Simulation summary

bond cleavage in H2O* to yield OH* and H* on Rh(111) with an acetylacetonate adlayer of 1.9 ligands nm⁻² (1.57 nm² cell, acac: acetylacetonate) was studied in r2SCAN+rVV10//rev-vdW-DF2 (remark: the same calculation in rev-vdW-DF2 missed its lab check on clean surfaces' barriers; the slab's lower magnetic state isn't used), where its ETS − EIS, with the adsorbed reactant as initial state equals 1.08 eV and its reverse reaction barrier with respect to separately adsorbed products equals 0.92 eV.